First-principles data

crystal & case & theory & remark & ETS − E(DB⁰) − E(H₂S, gas) [eV] \\
\hline
SiO₂ on (110)-oriented Si & Si dangling bond (backed by three Si, a centre of the Pb family) near the interface, 0.9 Å into the Si from interface 1, total charge 0, reaction: Si• + H2S → Si-SH + H & HSE & one path at one site in one model; the bonds that change differ from those named; the released atom ends up bonded, not free; not checked against measurements & 1.24 \\
a Ga dangling bond (backed by three N) near the interface of SiO2 on the polar faces of Al0.25Ga0.75N & 0.6 Å into the Al0.25Ga0.75N from interface 1, the metal face, (0001), of Al0.25Ga0.75N against SiO2, total charge 0, reaction: among the atoms of Ga• + H2S, a step that breaks Ga-O and S-H and forms Al-S, Ga-O and O-H & r²SCAN & one path at one site in one model; a more direct path may be much lower; not checked against measurements & 0.73 \\